CaRu₂As₂ (100) surface in No. 139, 8.3 Å film by MGGAC → calculated electronic band gap 0.00 eV
Ir₄Co₅, film with its surfaces parallel to the (110) planes, about 11 Å thick ({100} on the underlying cubic axes) by HSE06 hybrid DFT → calculated electronic band gap 0.00 eV
Zn₂CdS₃ (110) surface in No. 36, 11.7 Å film by DFT-LDA → calculated electronic band gap 1.93 eV
HfPd₅In₄ in No. 123 by HSE12s → calculated electronic band gap 0.00 eV
Y₃Co₂Ni (110) surface in No. 123, 7.0 Å film by HSE12s → calculated electronic band gap 0.00 eV
W₂Ga₂Al₇, film with its surfaces parallel to the (010) planes, about 12 Å thick (on the ordered crystal's own axes), with In for the outermost Ga by BEEF-vdW → calculated electronic band gap 0.00 eV
Hf2Mo3Si4 in P21/c, (010) surface, 6.7 Å film by rev-vdW-DF2 → calculated electronic band gap 0.00 eV
SrMgGe (100) surface in No. 62, 15.5 Å film by HSE06 hybrid DFT → calculated electronic band gap 0.00 eV